We ran GFN1-xTB (tight binding) on Ni8GeSi7 [Pm] (+4.5% uniaxial strain along [100]) (remark: doubtful: it relaxed to a cell whose proportions differ from the given one's by over 8%) and found that its strain energy is 5.118 meV atom⁻¹ and its uniaxial stress σ (positive in tension) is 3.074 GPa.
We ran WC on Zn3PBi [Pmm2] (+2.4% biaxial strain in the (001) plane) (remark: doubtful) and found that its strain energy is 2.859 meV atom⁻¹.
When an ultrathin sheet of MoS2 (+0.8% uniaxial strain in its plane, at right angles to a shortest lattice vector) is calculated with non-SCC DFTB+LJ (tight binding), the strain energy is 0.845 meV atom⁻¹ and the uniaxial stress as force per unit width (positive for tension) is 1.081 N/m.
When ordered SnS0.5Te0.5 [Cm] (-3% uniaxial strain along [100]) is calculated with PW91, the strain energy is 3.288 meV atom⁻¹ and the uniaxial stress σ (positive in tension) is -1.263 GPa.
When rutile GeO2 [P42/mnm] (-3% biaxial strain in the (001) plane, other dimensions held) is calculated with rigid-ion Morse (force field), the strain energy is 36.87 meV atom⁻¹ and the average in-plane stress (tensile positive) is -22.76 GPa.
We ran r2SCAN on PbCdSeTe [R3m] (-1.5% uniaxial strain along [11-20]) and found that its strain energy is 1.194 meV atom⁻¹ and its uniaxial stress σ (positive in tension) is -0.849 GPa.
When ordered CdSe0.6Te0.4 [Imm2] (+1.12% shear strain between [100] and [001]) is calculated with PET-OMat-S+D3(BJ) (machine-learned potential), the strain energy is 0.259 meV atom⁻¹ and the shear component of the stress tensor is 0.231 GPa.
When Be12Ta [I4/mmm] (+4.5% biaxial strain in the (100) plane) is calculated with CHGNet 0.3.0 (machine-learned potential), the strain energy is 18.82 meV atom⁻¹ and the average in-plane stress (tensile positive) is 7.530 GPa.
We ran r2SCAN on B1 AlN (-1% biaxial strain in the (111) plane) and found that its strain energy is 4.084 meV atom⁻¹ and its average in-plane stress (tensile positive) is -8.098 GPa.
When KLaSn2O6 [P4/mmm] (+1.5% biaxial strain in the (110) plane) is calculated with LDA, the strain energy is 5.417 meV atom⁻¹ and the average in-plane stress (tensile positive) is 4.583 GPa.
When HfCoNiSi2 [I-4m2] (-3% uniaxial strain along [001]) is calculated with MACE-MPA-0 (machine-learned potential), the strain energy is 6.680 meV atom⁻¹ and the uniaxial stress σ (positive in tension) is -5.180 GPa.
When PdAuSn8 [C222] (-1% biaxial strain in the (001) plane) is calculated with MACE-MPA-0 (machine-learned potential), the strain energy is 1.283 meV atom⁻¹ and the average in-plane stress (tensile positive) is -0.818 GPa.